Computed values

[transition-state theory on optB88-vdW//r2SCAN+rVV10] amorphous HfO2 with 6.7 OH per nm², reaction [C4H9S]* + GaMe3 → Me* + [C4H9S]GaMe2 (GaMe3 = trimethylgallium) at a full inhibitor layer of butanethiol (bound by BuSH + OH* → C4H9S* + H2O; 3.3 per nm²), 1.19 nm² cell, gas at 10 Pa (remark: not checked against measurements; from a constrained structure, not a true saddle; one patch of a glass that a learned potential made; the products lie above the transition state; with estimated vibrations): log10 of the net rate per site in s⁻¹, ignoring competing reactions (150 °C) = -5.2, log10 of the net rate per site in s⁻¹, ignoring competing reactions (250 °C) = -4.7, log10 of the net rate per site in s⁻¹, ignoring competing reactions (350 °C) = -4.3